[harmonic transition-state theory on rev-vdW-DF2] *CH₂CHCHC → *CHCHCHC + *H over Ni(111) (remark: this method missed its lab check on barriers): log10 k_fwd (s⁻¹) at 200 °C = 7.4, log10 k_fwd (s⁻¹) at 300 °C = 8.4, log10 k_fwd (s⁻¹) at 400 °C = 9.1, log10 of the reverse reaction rate per site in s⁻¹ at unit coverages and 300 °C = 7.5
[harmonic transition-state theory on rev-vdW-DF2] the reaction MoO(NH)(OH)* → MoO(OH)* + NH* on Mo/N-terminated β-Mo2N(001) (remark: this method missed its lab check on barriers): log10 k_fwd (s⁻¹) at 200 °C = 3.6, log10 k_fwd (s⁻¹) at 300 °C = 5.2, log10 k_fwd (s⁻¹) at 400 °C = 6.3, log10 of the reverse reaction rate per site in s⁻¹ at unit coverages and 300 °C = 0.7
[harmonic transition-state theory on rev-vdW-DF2] reaction Al(acac)(CH3)2* → Al(CH3)2* + acac* on Mo(110), acac: acetylacetonate (remark: this method missed its lab check on barriers): log10 k_fwd (s⁻¹) at 200 °C = 9.0, log10 k_fwd (s⁻¹) at 300 °C = 9.8, log10 k_fwd (s⁻¹) at 400 °C = 10.4, log10 of the reverse reaction rate per site in s⁻¹ at unit coverages and 300 °C = 11.7, log10 of the reactive sticking probability at 300 °C = 0.0
[harmonic transition-state theory on rev-vdW-DF2] reaction Ir(acac)* → Ir(CH3C(O)CHC(CH2)O)* + H* on Al/Ir-terminated IrAl(110), acac: acetylacetonate (remark: this method missed its lab check on barriers): log10 k_fwd (s⁻¹) at 200 °C = 6.9, log10 k_fwd (s⁻¹) at 300 °C = 7.9, log10 k_fwd (s⁻¹) at 400 °C = 8.6, log10 of the reverse reaction rate per site in s⁻¹ at unit coverages and 300 °C = 3.6
[harmonic transition-state theory on r²SCAN+rVV10//rev-vdW-DF2] splitting of HCOOH* into co-products HCO* and OH* on the (0001) face of cobalt (remark: the same calculation in rev-vdW-DF2 missed its lab check on barriers; the barrier may be far too high, as the path may not begin at the reactant's lowest pose): log10 k_fwd (s⁻¹) at 200 °C = 4.6, log10 k_fwd (s⁻¹) at 300 °C = 5.9, log10 k_fwd (s⁻¹) at 400 °C = 6.8, log10 of the reverse reaction rate per site in s⁻¹ at unit coverages and 300 °C = 0.9, log10 of the reactive sticking probability at 300 °C = -3.8
[harmonic transition-state theory on rev-vdW-DF2] CH₂CH + O → C₂H₂ + OH reaction with all species adsorbed on W(110) (remark: this method missed its lab check on barriers; a lower path, on which other bonds change too, may exist): log10 of the forward reaction rate per site in s⁻¹ at unit coverages and 200 °C = -0.6, log10 of the forward reaction rate per site in s⁻¹ at unit coverages and 300 °C = 1.8, log10 of the forward reaction rate per site in s⁻¹ at unit coverages and 400 °C = 3.5, log10 of the reverse reaction rate per site in s⁻¹ at unit coverages and 300 °C = 1.9
[harmonic transition-state theory on optB88-vdW//rev-vdW-DF2] MoCl₃* → MoCl₂* + Cl* on the Mo/Si-terminated (110) surface of tetragonal MoSi₂ (remark: the same calculation in rev-vdW-DF2 missed its lab check on barriers; no saddle, and the path may rise further): log10 k_fwd (s⁻¹) at 200 °C = 11.8, log10 k_fwd (s⁻¹) at 300 °C = 11.9, log10 k_fwd (s⁻¹) at 400 °C = 11.9, log10 of the reverse reaction rate per site in s⁻¹ at unit coverages and 300 °C = 11.4
[harmonic transition-state theory on optB88-vdW//rev-vdW-DF2] the reaction IrO(Cp)* → Ir(Cp)* + O* on Ir(111) (remark: the same calculation in rev-vdW-DF2 missed its lab check on barriers; the barrier may be far too high, as the path may not begin at the reactant's lowest pose): log10 k_fwd (s⁻¹) at 200 °C = 8.4, log10 k_fwd (s⁻¹) at 300 °C = 9.4, log10 k_fwd (s⁻¹) at 400 °C = 10.2, log10 of the reverse reaction rate per site in s⁻¹ at unit coverages and 300 °C = 6.1
[harmonic transition-state theory on rev-vdW-DF2] the reaction Ru(EtCp)(dmpd)* + O* → Ru(cyclo[C(CH2CH2)CHCHCHCH])(dmpd)* + OH* on Ru(10-11), dmpd: 2,4-dimethylpentadienyl (remark: this method missed its lab check on barriers): log10 of the forward reaction rate per site in s⁻¹ at unit coverages and 200 °C = -2.4, log10 of the forward reaction rate per site in s⁻¹ at unit coverages and 300 °C = 0.2, log10 of the forward reaction rate per site in s⁻¹ at unit coverages and 400 °C = 2.0, log10 of the reverse reaction rate per site in s⁻¹ at unit coverages and 300 °C = -24.6
[harmonic transition-state theory on rev-vdW-DF2] Ti(CH₃)Cl₃* + AlH₃* -> Ti(CH₃)Cl₂* + AlH₃Cl* on γ-TiAl(110) with Al termination (remark: this method missed its lab check on barriers): log10 of the forward reaction rate per site in s⁻¹ at unit coverages and 200 °C = 0.8, log10 of the forward reaction rate per site in s⁻¹ at unit coverages and 300 °C = 3.0, log10 of the forward reaction rate per site in s⁻¹ at unit coverages and 400 °C = 4.6
[harmonic transition-state theory on r²SCAN+rVV10//rev-vdW-DF2] Al(N(CH₃)₂)F* → Al(N(CH₃)₂)* + F* on Al-terminated Al₃Ti(110) (remark: the same calculation in rev-vdW-DF2 missed its lab check on barriers): log10 k_fwd (s⁻¹) at 200 °C = 0.7, log10 k_fwd (s⁻¹) at 300 °C = 2.8, log10 k_fwd (s⁻¹) at 400 °C = 4.2, log10 of the reverse reaction rate per site in s⁻¹ at unit coverages and 300 °C = 11.5
[harmonic transition-state theory on rev-vdW-DF2] bond cleavage in adsorbed SiIN(C(CH₃)(NCH(CH₃)₂))(CH(CH₃)₂) yielding the adsorbates SiN(C(CH₃)(NCH(CH₃)₂))(CH(CH₃)₂) and I on CoSi(100) with mixed Co/Si termination (remark: this method missed its lab check on barriers): log10 k_fwd (s⁻¹) at 200 °C = 11.2, log10 k_fwd (s⁻¹) at 300 °C = 11.6, log10 k_fwd (s⁻¹) at 400 °C = 11.8, log10 of the reverse reaction rate per site in s⁻¹ at unit coverages and 300 °C = 12.2
[harmonic transition-state theory on optB88-vdW//rev-vdW-DF2] fragmentation of surface-bound CCHCHCHC into surface-bound CHCHCHC and a carbon adatom on the silicon-terminated (021) face of C49 TiSi₂ (axes chosen so that a < c < b) (remark: the same calculation in rev-vdW-DF2 missed its lab check on barriers): log10 k_fwd (s⁻¹) at 200 °C = 3.0, log10 k_fwd (s⁻¹) at 300 °C = 4.7, log10 k_fwd (s⁻¹) at 400 °C = 6.0, log10 of the reverse reaction rate per site in s⁻¹ at unit coverages and 300 °C = 2.6
[harmonic transition-state theory on rev-vdW-DF2] reaction Ta(HN(CH3)2)(N(CH3)2)2N* → Ta(N(CH3)2)2N* + HN(CH3)2* on N-terminated ε-TaN(10-11) (remark: this method missed its lab check on barriers): log10 k_fwd (s⁻¹) at 200 °C = 6.3, log10 k_fwd (s⁻¹) at 300 °C = 7.8, log10 k_fwd (s⁻¹) at 400 °C = 8.8, log10 of the reverse reaction rate per site in s⁻¹ at unit coverages and 300 °C = -3.3
[harmonic transition-state theory on RPBE//rev-vdW-DF2] the reaction SiHOC(CH3)(CHC(CH3)(O))* → SiOC(CH3)(CHC(CH3)(O))* + H* on Rh(211) (remark: a bond is so stretched that an adsorbate may be little more than its pieces): log10 k_fwd (s⁻¹) at 200 °C = 12.8, log10 k_fwd (s⁻¹) at 300 °C = 12.8, log10 k_fwd (s⁻¹) at 400 °C = 12.8
[harmonic transition-state theory on RPBE//rev-vdW-DF2] CH₃C(C)CH(a) → CH₃CC(a) + CH(a) at the Si-terminated Mo₅Si₃(110) surface: log10 k_fwd (s⁻¹) at 200 °C = 4.7, log10 k_fwd (s⁻¹) at 300 °C = 6.1, log10 k_fwd (s⁻¹) at 400 °C = 7.1, log10 of the reverse reaction rate per site in s⁻¹ at unit coverages and 300 °C = 4.4
[harmonic transition-state theory on r²SCAN+rVV10//rev-vdW-DF2] Al(C₂H₅)₃Br(a) → Al(C₂H₅)₂Br(a) + C₂H₅(a) at the Al-terminated Al₃Ta(110) surface (remark: the same calculation in rev-vdW-DF2 missed its lab check on barriers; only an estimate, as no saddle converged): log10 k_fwd (s⁻¹) at 200 °C = 7.6, log10 k_fwd (s⁻¹) at 300 °C = 8.6, log10 k_fwd (s⁻¹) at 400 °C = 9.2, log10 of the reverse reaction rate per site in s⁻¹ at unit coverages and 300 °C = 2.5
[harmonic transition-state theory on rev-vdW-DF2] dissociation step *CH₃N(CH₃)NH → *N(CH₃)₂ + *NH on the (100) facet of TiN terminated by both N and Ti (remark: this method missed its lab check on barriers): log10 k_fwd (s⁻¹) at 200 °C = 4.0, log10 k_fwd (s⁻¹) at 300 °C = 5.7, log10 k_fwd (s⁻¹) at 400 °C = 6.9, log10 of the reverse reaction rate per site in s⁻¹ at unit coverages and 300 °C = 0.0
[harmonic transition-state theory on r²SCAN+rVV10//rev-vdW-DF2] reaction Al(iPr-amd)I* → AlI* + iPr-amd* on Al/Ni-terminated NiAl(110), iPr-amd: N,N'-diisopropylacetamidinate (remark: the same calculation in rev-vdW-DF2 missed its lab check on barriers; a bond is so stretched that an adsorbate may be little more than its pieces; the saddle has no imaginary mode on a rigid slab; the barrier may be far too high, as the path may not begin at the reactant's lowest pose; DFT didn't follow the whole path): log10 k_fwd (s⁻¹) at 200 °C = -2.1, log10 k_fwd (s⁻¹) at 300 °C = 0.2, log10 k_fwd (s⁻¹) at 400 °C = 1.8
[harmonic transition-state theory on rev-vdW-DF2] the reaction Ru(Me-amd)2(CO)2* → Ru(Me-amd)(CO)2* + Me-amd* on Ru/Si-terminated CsCl-type RuSi(110), Me-amd: N,N'-dimethylacetamidinate (remark: this method missed its lab check on barriers; DFT didn't follow the whole path): log10 k_fwd (s⁻¹) at 200 °C = 5.0, log10 k_fwd (s⁻¹) at 300 °C = 5.9, log10 k_fwd (s⁻¹) at 400 °C = 6.5, log10 of the reverse reaction rate per site in s⁻¹ at unit coverages and 300 °C = -15.7, log10 of the reactive sticking probability at 300 °C = -5.4
[harmonic transition-state theory on optB88-vdW//rev-vdW-DF2] the reaction Ir(cyclo[C(CHCH3)CHCHCHCH])* → Ir* + cyclo[C(CHCH3)CHCHCHCH]* on Si-terminated IrSi(011) (axes b < a < c) (remark: the same calculation in rev-vdW-DF2 missed its lab check on barriers; the saddle is mainly another motion than the bond's breaking): log10 k_fwd (s⁻¹) at 200 °C = -4.0, log10 k_fwd (s⁻¹) at 300 °C = -1.0, log10 k_fwd (s⁻¹) at 400 °C = 1.0, log10 of the reverse reaction rate per site in s⁻¹ at unit coverages and 300 °C = 11.1
[harmonic transition-state theory on rev-vdW-DF2] decomposition of adsorbed COH to adsorbed OH and adsorbed atomic carbon on Al/Co-terminated CoAl(110) (remark: this method missed its lab check on barriers): log10 k_fwd (s⁻¹) at 200 °C = 2.7, log10 k_fwd (s⁻¹) at 300 °C = 4.5, log10 k_fwd (s⁻¹) at 400 °C = 5.7, log10 of the reverse reaction rate per site in s⁻¹ at unit coverages and 300 °C = 2.8
[harmonic transition-state theory on r²SCAN+rVV10//rev-vdW-DF2] reaction Ni(dmap)* → Ni(CH3N(CH3)CH2C(CH3)O)* + H* on Ni/Si-terminated NiSi(111), dmap: 1-dimethylamino-2-propoxide (remark: the same calculation in rev-vdW-DF2 missed its lab check on barriers; the barrier may be too low, as DFT didn't follow the whole path): log10 k_fwd (s⁻¹) at 200 °C = -5.8, log10 k_fwd (s⁻¹) at 300 °C = -2.4, log10 k_fwd (s⁻¹) at 400 °C = -0.1, log10 of the reverse reaction rate per site in s⁻¹ at unit coverages and 300 °C = -0.2
[harmonic transition-state theory on optB88-vdW//rev-vdW-DF2] decomposition of adsorbed SiCl₂N(C(CH₃)(NCH₃))(CH₃) to adsorbed SiClN(C(CH₃)(NCH₃))(CH₃) and an adsorbed chlorine atom on the silicon-terminated (111) surface of CoSi₂ (remark: the same calculation in rev-vdW-DF2 missed its lab check on barriers): log10 k_fwd (s⁻¹) at 200 °C = 6.3, log10 k_fwd (s⁻¹) at 300 °C = 7.5, log10 k_fwd (s⁻¹) at 400 °C = 8.3, log10 of the reverse reaction rate per site in s⁻¹ at unit coverages and 300 °C = 9.3
[harmonic transition-state theory on r²SCAN+rVV10//rev-vdW-DF2] the reaction cyclo[CH2CH2CH2CH2CH2CH2CHCH]* → cyclo[CH2CH2CH2CHCH2CH2CHCH]* + H* on Al-terminated θ-CuAl2(001) (remark: the same calculation in rev-vdW-DF2 missed its lab check on barriers): log10 k_fwd (s⁻¹) at 200 °C = -6.6, log10 k_fwd (s⁻¹) at 300 °C = -3.3, log10 k_fwd (s⁻¹) at 400 °C = -1.0, log10 of the reverse reaction rate per site in s⁻¹ at unit coverages and 300 °C = 2.2, log10 of the reactive sticking probability at 300 °C = -9.6
[harmonic transition-state theory on r²SCAN+rVV10//rev-vdW-DF2] *CCCHCCHO → *CCCHCCO + *H over Cu(111) (remark: the same calculation in rev-vdW-DF2 missed its lab check on barriers): log10 k_fwd (s⁻¹) at 200 °C = 5.6, log10 k_fwd (s⁻¹) at 300 °C = 7.1, log10 k_fwd (s⁻¹) at 400 °C = 8.1, log10 of the reverse reaction rate per site in s⁻¹ at unit coverages and 300 °C = 10.0
[harmonic transition-state theory on rev-vdW-DF2] the reaction CH2N* → HCN* + H* on Si-terminated ZrSi2(021) (axes c < a < b) (remark: this method missed its lab check on barriers): log10 k_fwd (s⁻¹) at 200 °C = 1.8, log10 k_fwd (s⁻¹) at 300 °C = 3.8, log10 k_fwd (s⁻¹) at 400 °C = 5.1, log10 of the reverse reaction rate per site in s⁻¹ at unit coverages and 300 °C = 4.8